Simulation summary

Compound, Space group, Case, Method, Remark, Result
Langmuir–Hinshelwood step MoO2Br2* + H* → MoO2Br* + HBr* on the Si-terminated (10-11) plane of hexagonal-phase MoSi2, -, -, harmonic transition-state theory on optB88-vdW//rev-vdW-DF2, the same calculation in rev-vdW-DF2 missed its lab check on barriers, "log₁₀(k_1/s⁻¹), forward step, per site with θ = 1 for each adsorbed reactant, T = 200 °C -1.8; log₁₀(k_1/s⁻¹), forward step, per site with θ = 1 for each adsorbed reactant, T = 300 °C 0.9; log₁₀(k_1/s⁻¹), forward step, per site with θ = 1 for each adsorbed reactant, T = 400 °C 2.8; log10 k_b (s⁻¹ per site, unit coverages) at 300 °C 8.7"
C, Fd-3m, "(111) surface, 18.5 Å slab, relaxed in the 1×1 cell, cut between atomic planes 1.54 Å apart", r²SCAN, may be a surface state, binding energy of the highest occupied state relative to the vacuum level 4.70 eV
W, Im-3m, Ag on W's site, PBEsol on r2SCAN geometries, not checked against measurements, solution energy of Ag relative to bulk Ag 2.33 eV
α-cristobalite SiO2(101) with 4.9 single Si-OH groups per nm², -, "etch step (*CH2)(*O)2SiF + H(g) → (*O)2SiHF + *CH2• (H• breaking the Si-C back bond, from the Si side; CH2 in place of one of the site's O neighbours), simulation cell with a 1.63 nm² cross-section parallel to the surface", rev-vdW-DF2//r2SCAN+rVV10, r2SCAN+rVV10 missed its lab check on barriers; semilocal DFT tends to lower or remove radicals' barriers, "activation barrier relative to the adsorbed state 0.70 eV; transition-state energy relative to the separated reactants 0.64 eV; reverse reaction barrier 0.28 eV; effective barrier, defined as the largest rise from any state to a later state 0.70 eV"
bare Pnma-NiSi(010) (shortest cell edge along b), -, "Cl atom (in AlCl2; bonded to Al) of reacted AlMeCl2 (split into AlCl2 (on Ni and Si) and CH3 (on Si)), adsorbate coverage of 0.89 per nm²", r2SCAN+rVV10, "the thin slab distorts; the surface is metastable, as it has a lower form; other products may be lower", internuclear distance of the chlorine-aluminum bond 2.11 Å; height above the topmost non-hydrogen atom of the adsorbate-free surface 3.5 Å
amorphous In-Ga-Zn oxide (In:Ga:Zn = 1:1:2), -, "O atom (bonded to 2 In, 1 Ga and 1 Zn at 1.85 to 2.47 Å), defect-free, quenched sample 3", HSE06 on r2SCAN geometries, such values missed their lab check; a learned potential made the glass, oxygen-17 quadrupolar coupling C_Q 1.43 MHz
solid Ga(C3H9Sb)Cl3 (C3H9Sb has SMILES [CH3][Sb]([CH3])[CH3]), -, "orthorhombic molecular crystal, Pnma (No. 62), Z = 4", r2SCAN-D4//rev-vdW-DF2, "the same calculation in rev-vdW-DF2 missed its lab check on differences between like compounds; melting and decomposition are ignored; this method overstates metal-organics' vapor pressures, on average over tenfold; a very soft mode may overstate the entropy and pressure", log10 vapour pressure (Pa) at 25 °C -3.1; log10 vapour pressure (Pa) at 100 °C 0.9; log10 vapour pressure (Pa) at 150 °C 2.8; log10 vapour pressure (Pa) at 200 °C 4.2; subl. temp. (VP = 1 mmHg) 404 K
"Si0.5Ge0.5(100)-(2×1), with one H on each dimer atom", -, "band of the Si-H stretch of SiH bonded to two Ge and Si (mixed with the Si-H stretch of SiH bonded to three Ge; 2 modes per cell) at the reacting site before the step Si-H* + Hf(NMe2)4 → Si-Hf(NMe2)3* + HNMe2, 1.2 nm² cell", GGA-PBEsol, one random arrangement of the alloy, intensity-weighted ⟨ν̃_harm⟩ 2094 cm^-1
B diffusion into the Mo(110) surface, -, "B at 1.8 at./nm², from its strongest binding site on the surface to its strongest within 2.15 Å below it", rev-vdW-DF2 + harmonic transition-state theory, not checked against measurements, log10 k (k in s⁻¹) at 200 °C 1.7; log10 k (k in s⁻¹) at 300 °C 3.7; log10 k (k in s⁻¹) at 400 °C 5.0
gaseous WMe5, -, -, ωB97M-V//PBE0-D3(BJ), -, multiplicity (2S + 1) of the ground state 2
HfO2 glass, -, "one Kr atom, at rest in the lowest-energy site of one cell, centered 1.94 Å from the nearest atom of the pristine glass, shortest contact Kr–O 2.70 Å", r2SCAN+rVV10, a learned potential made the glass; bonds of the glass change, "guest harm. vib. freq. (highest, glass fixed) 180 cm^-1; guest harm. vib. freq. (2nd highest, glass fixed) 140 cm^-1; ω_harm of the guest (3rd highest mode, fixed host) 100 cm^-1"
gas-phase conversion of AlH(CH3)2 to Al(HCOO)(CH3)2 via protonolysis by HCOOH with release of H2, -, -, PW6B95-D3(BJ)//ωB97X-D3(BJ), "the same calculation in ωB97M-V missed its lab check on activation energies; part of the path wasn't followed, so the barrier may be higher", ΔH‡(298 K) relative to separated reactants on the singlet surface -109.3 kJ mol⁻¹